{"compound": "Zr4InSbN2", "space_group": "#187", "method": "r2SCAN", "mean Bader charge (Zr) [e]": 1.54, "mean Bader charge (In) [e]": -1.00, "mean Bader charge (Sb) [e]": -1.17, "mean Bader charge (N) [e]": -1.99}
{"compound": "Zr4Nb3", "space_group": "#11", "method": "r2SCAN", "colour CIELAB (L*)": 78, "colour CIELAB (a*)": 4, "colour CIELAB (b*)": 2, "colour CIELAB (C*)": 5}
{"compound": "Pt5InSb", "space_group": "P4/mmm", "method": "r2SCAN", "unscreened plasma energy of free electrons [eV]": 2.96, "least unscreened plasma energy over polarisations [eV]": 2.73, "plasmonic quality −ε1/ε2 at 633 nm": 0.22, "sunlight absorbed by an opaque piece [%]": 35, "daylight through a 10 nm film [%]": 14, "mean interband ε2 from 800 to 2500 nm": 52}
{"compound": "Zr2Ni14Si3", "space_group": "#166", "method": "r2SCAN", "resistivity times mean free path along worst axis [×10⁻¹⁶ Ω m²]": 17.7}
{"compound": "La3Rh7Sb4", "space_group": "#12", "method": "r2SCAN", "calculated band gap with spin-orbit coupling [eV]": 0.00}
{"compound": "Mg3Rh2Ga9", "space_group": "Immm", "method": "r2SCAN", "states at the Fermi level [per eV per atom]": 0.27}
{"compound": "Ba3AuZn", "space_group": "#11", "method": "r2SCAN", "shear modulus [GPa]": 7.5, "Young's modulus [GPa]": 19.3, "Poisson ratio": 0.29, "density [g/cm³]": 5.30, "hydrostatic bulk modulus [GPa]": 14.9, "universal anisotropy index": 1.3}
{"compound": "ThCr2Si2-type SrCo2Si2", "method": "r2SCAN", "bulk modulus [GPa]": 82}
{"compound": "MgMn2SnO6", "space_group": "#146", "method": "r2SCAN+U", "magnetic moment [μB/atom]": 0.8}
{"compound": "C4H10N2", "space_group": "#14", "method": "r2SCAN+rVV10 shifted to the HSE06 gap", "refractive index at 589 nm (along b)": 1.62, "refractive index at 589 nm (at 56° from c)": 1.63, "refractive index at 589 nm (at 34° from a)": 1.65}
{"compound": "CaMg5", "space_group": "#65", "method": "r2SCAN", "absorption of a small sphere in water (400 to 700 nm) [μm²/μm³]": 15, "absorption of a small sphere in water (700 to 1350 nm) [μm²/μm³]": 2.1}
{"compound": "Ag2UO2(PO4)2", "space_group": "#12", "method": "r2SCAN", "calculated least direct gap [eV]": 0.87, "calculated band gap with spin-orbit coupling [eV]": 0.73}
{"compound": "Zr6Ni20P13", "space_group": "#174", "method": "r2SCAN", "mean Bader charge (Zr) [e]": 1.73, "mean Bader charge (Ni) [e]": -0.02, "mean Bader charge (P) [e]": -0.78}
{"compound": "YbAu2Si2", "space_group": "I4/mmm", "method": "r2SCAN", "reflectance (450 nm) [%]": 49, "reflectance (550 nm) [%]": 44, "reflectance (633 nm) [%]": 42, "reflectance (650 nm) [%]": 43}
{"compound": "C9H4OF4", "space_group": "P1", "method": "r2SCAN+rVV10", "electrons per atom (filled shells, C 2p)": 2.5, "band centre from the valence band top (filled shells, C 2p) [eV]": -5.14, "electrons per atom (filled shells, H 1s)": 0.7, "band centre from the valence band top (filled shells, H 1s) [eV]": -5.75, "electrons per atom (filled shells, O 2p)": 4.2, "band centre from the valence band top (filled shells, O 2p) [eV]": -4.30}
{"compound": "Y5ZnBi2", "space_group": "Pnma", "method": "r2SCAN+rVV10", "formation energy [eV/atom]": -0.7}